{"formula": "ScAlSe3", "sg": "Cmc21, #36", "xc": "r2SCAN+D3(BJ)", "hole eff. mass (directional harmonic avg.) [m0]": 0.620}
{"formula": "theta-CuGa2", "sg": "P4/mmm, #123", "case": "Ni-for-Cu substitution (Ni(Cu)), substitution level 1/8", "xc": "WC", "electronic density of states near the Fermi level (within about 0.4 eV) [states/eV per atom]": 0.273}
{"formula": "MgZnSn2As4", "sg": "I-4, #82", "case": "Bi-for-Mg substitution (Bi(Mg)), substitution level 1/5", "xc": "HSE06 hybrid DFT", "substitutional energy [eV]": 2.9}
{"formula": "(11-20)-oriented Cs2K2CdP2 surface", "sg": "R-3m, #166", "case": "5.8 Å thin film", "xc": "SevenNet-0 (machine-learned potential)", "surface formation energy [J/m2]": 0.1}
{"formula": "MoReS2Se2", "sg": "Pm", "case": "sheet, 1 layer", "xc": "TASK", "electronic density of states near the Fermi level (within about 0.2 eV) [states/eV per atom]": 0.494}
{"formula": "Zn3S2Te", "sg": "P63mc, #186", "case": "Sb-for-Te substitution (Sb(Te)), substitution level 1/6", "xc": "r2SCAN meta-GGA", "unit-cell parameter a [Å]": 3.961, "length of lattice vector c [Å]": 19.72, "average of the 4 shortest interatomic distances from the doping site [Å]": 2.544, "relative change in volume per atom [%]": -0.390}
{"formula": "Ti4NbAl11", "sg": "P4mm, #99", "case": "neutral Ti monovacancy (V(Ti)) (site 4 of 4), 64-atom simulation cell", "xc": "r2SCAN meta-GGA", "electronic density of states near the Fermi level (within about 0.4 eV) [states/eV per atom]": 0.385}
{"formula": "SrZnIn2Sn", "sg": "I4mm", "case": "(100) surface, 9.5 Å film", "xc": "BEEF-vdW", "remark": "doubtful: it includes the strain energy of another functional's geometry", "surface formation energy [J/m2]": 0.4}
{"formula": "IrPt4Pd3", "sg": "I4/mmm, #139", "xc": "PET-OMat-S (machine-learned potential)", "c44 [GPa]": 85.52, "ν_H": 0.360, "longitudinal sound velocity v_l (polycrystalline) [km/s]": 4.196, "polycrystalline shear wave velocity [km/s]": 1.962, "Debye temperature from elastic constants [K]": 264.9}
{"formula": "AmOCl", "sg": "P4/nmm", "xc": "r2SCAN meta-GGA", "remark": "doubtful: it includes the strain energy of another functional's geometry", "heat of formation [eV atom⁻¹]": -3.0, "experimental value": "formation enthalpy = -949.8 kJ/mol, or -3.2813 eV/atom (298 K)"}
{"formula": "AlTaC2", "sg": "P3m1, #156", "xc": "WC", "electronic density of states near the Fermi level (within about 0.4 eV) [states/eV per atom]": 0.155}
{"formula": "(101)-oriented rutile-type tungsten(IV) oxide surface", "case": "7.1 Å thin film", "xc": "r2SCAN meta-GGA", "electronic density of states near the Fermi level (within about 0.2 eV) [states/eV per atom]": 0.307}
{"formula": "(11-20)-oriented W2MoN3 surface", "sg": "P-6m2, #187", "case": "4.3 Å thin film", "xc": "r2SCAN+rVV10", "electronic density of states near the Fermi level (within about 0.2 eV) [states/eV per atom]": 0.610}
{"formula": "ScBiSe3", "sg": "P21/m", "case": "(010) surface, 7.9 Å film", "xc": "HSEsol", "CBM depth below vacuum [eV]": 4.1}
{"formula": "Au3Cu2Ge", "sg": "P4/mmm, #123", "case": "Sb-for-Ge substitution (Sb(Ge)), substitution level 1/4", "xc": "HSE06 hybrid DFT", "remark": "doubtful", "substitutional energy [eV]": 0.0}
{"formula": "Chevrel-phase KMo6S8", "case": "neutral O at an interstitial site (O(i)), 30-atom simulation cell", "xc": "MS0", "electronic density of states near the Fermi level (within about 0.4 eV) [states/eV per atom]": 0.463}
{"formula": "La6BiSe5", "sg": "C2/m", "case": "(010) surface, 13.0 Å film", "xc": "r2SCAN meta-GGA", "electronic density of states near the Fermi level (within about 0.2 eV) [states/eV per atom]": 0.458}
{"formula": "(11-20)-oriented Mg2B surface", "sg": "P-3m1, #164", "case": "7.8 Å thin film", "xc": "DFT (PBEsol)", "electron work function [eV]": 3.8}
{"formula": "Sr7Pd2Ag2", "sg": "Imm2, #44", "xc": "WC", "electronic density of states near the Fermi level (within about 0.4 eV) [states/eV per atom]": 0.565}
{"formula": "SiC2N4", "sg": "Pn-3m, #224", "case": "Re-for-Si substitution (Re(Si)), substitution level 1/8", "xc": "DFT (PBEsol)", "unit-cell parameter a [Å]": 6.723, "average of the 4 shortest interatomic distances from the doping site [Å]": 1.871, "relative change in volume per atom [%]": 2.481}
{"formula": "nickel trialuminide", "sg": "Pmmm, #47", "case": "Zn-for-Al substitution (Zn(Al)) (next to 10 Al and 2 Ni), substitution level 1/24", "xc": "r2SCAN meta-GGA", "electronic density of states near the Fermi level (within about 0.4 eV) [states/eV per atom]": 0.356}
{"formula": "(010)-oriented Al5As2Sb3 surface", "sg": "Cm, #8", "case": "8.4 Å thin film", "xc": "HSE12s", "remark": "doubtful: it includes the strain energy of another functional's geometry", "surface formation energy [J/m2]": 0.7}
{"formula": "Co2PdNi", "sg": "P-6m2", "case": "(11-20) surface, 6.4 Å film", "xc": "r2SCAN meta-GGA", "electronic density of states near the Fermi level (within about 0.2 eV) [states/eV per atom]": 0.833, "spin polarization near E_F [%]": -64.61, "largest local magnetic moment (spin contribution) [μB]": 2.166}
{"formula": "In2S3", "sg": "R-3c", "case": "Ga substituting for In, 1 in 12", "xc": "r2SCAN meta-GGA", "unit-cell parameter a [Å]": 6.563, "length of lattice vector c [Å]": 17.66, "average of the 6 shortest interatomic distances from the doping site [Å]": 2.513, "relative change in volume per atom [%]": -1.584}
{"formula": "(101)-oriented NbGa surface", "sg": "I41/amd, #141", "case": "10.7 Å thin film", "xc": "PET-OMAD-S (machine-learned potential)", "surface formation energy [J/m2]": 2.3}
{"formula": "Cd2ZnSSe2", "sg": "P3m1, #156", "case": "neutral S monovacancy (V(S)) (next to 1 Cd and 3 Zn), 36-atom simulation cell", "xc": "r2SCAN meta-GGA", "mean outward relaxation of the nearest neighbours around the defect [Å]": 0.114, "largest displacement magnitude among host-lattice atoms [Å]": 0.820}
{"formula": "VCrRu10", "sg": "P1", "xc": "MACE-MPA-0 (machine-learned potential)", "arithmetic mean of the Voigt and Reuss shear moduli [GPa]": 157.4, "VRH-averaged elastic modulus E [GPa]": 403.8, "maximum zone-centre vibrational frequency of the computational cell [cm⁻¹]": 227.8, "excess enthalpy over a mechanical mixture of Cm CrRu5 and Cm VRu5 [meV/atom]": -5.102, "ν_H": 0.283, "longitudinal sound velocity v_l (polycrystalline) [km/s]": 6.813}
{"formula": "(11-20)-oriented Zr4Sb2AsP surface", "sg": "P-3m1, #164", "case": "3.8 Å thin film", "xc": "HSE06 hybrid DFT", "electron work function [eV]": 4.6}
{"formula": "LaRuPbSi", "sg": "P21/m, #11", "xc": "HSE06 hybrid DFT", "theoretical electronic band gap [eV]": 0.0}
{"formula": "Ir3S8", "sg": "R-3, #148", "xc": "r2SCAN meta-GGA", "heat of formation [eV atom⁻¹]": -0.4}
{"formula": "ZrTiWSi2", "sg": "Cmmm, #65", "xc": "AM05", "heat of formation [eV atom⁻¹]": -0.8}
{"formula": "Ba2Sr2P2O", "sg": "I4/mmm", "case": "(100) surface, 12.1 Å film", "xc": "HSE06 hybrid DFT", "theoretical electronic band gap [eV]": 0.3}